Simulation summary

carbon substituting for silicon at the coincidence interface of B20-structure CoSi(001) with Ta-terminated TaN(0001) of WC type, areal solute density 1/1.54 nm⁻², commensurate 8:21 surface cells, θ = 0°, ε(TaN) = -0.5%, -1.5%
functional: r²SCAN
remark: not checked against measurements; an idealized interface, with no sites tried inside the TaN; r2SCAN probably overstates its magnetism; may not be fully relaxed; the host has moments that may be an artifact; the interface was relaxed in a higher electronic state; the conductor would break within itself first
impurity segregation energy to the cleaved TaN face from substitutional solution in bulk CoSi (negative favours segregation): -2.11 eV